VNbO5 [Pmn2_1, No. 31], Mo substituting for Nb (Mo_Nb), 25% Mo; r²SCAN+SOC (remark: doubtful); calculated largest spacing between adjacent energy levels near the Fermi level: 1.535 eV
Sb3AsSe6 [P21/m], Bi substituting for As, 1 in 4; HSE06+D3(BJ); calculated largest spacing between adjacent energy levels near the Fermi level: 0.550 eV; calculated energy separation between the highest filled and lowest empty states: 0.550 eV
CdPb3SSe3, isolated sheet; HISS; calculated largest spacing between adjacent energy levels near the Fermi level: 1.972 eV; calculated energy separation between the highest filled and lowest empty states: 1.972 eV
ordered CuIn0.5Al0.5O2 [Pmma, No. 51]; HSE06; calculated largest spacing between adjacent energy levels near the Fermi level: 2.375 eV; calculated energy separation between the highest filled and lowest empty states: 2.375 eV
SnMnY2O6 [R3, No. 146], Pb substituting for Y (Pb_Y) (site 2 of 2), 1 in 8; HSE06; calculated largest spacing between adjacent energy levels near the Fermi level: 2.705 eV; calculated energy separation between the highest filled and lowest empty states: 0.000 eV; total spin magnetic moment of the cell: 19 μB; largest atomic spin magnetic moment: 4.557 μB
SnPb4S3Se2 [Cm, No. 8]; HSE06; calculated largest spacing between adjacent energy levels near the Fermi level: 0.757 eV; calculated energy separation between the highest filled and lowest empty states: 0.757 eV
Mo4SSe5Te2 [P1]; LDA; calculated largest spacing between adjacent energy levels near the Fermi level: 0.576 eV; calculated energy separation between the highest filled and lowest empty states: 0.576 eV
SrBaPBr [R3m, No. 160], neutral vacant P site (Va_P), 28-atom cell; MS0; calculated largest spacing between adjacent energy levels near the Fermi level: 0.960 eV; calculated energy separation between the highest filled and lowest empty states: 0.000 eV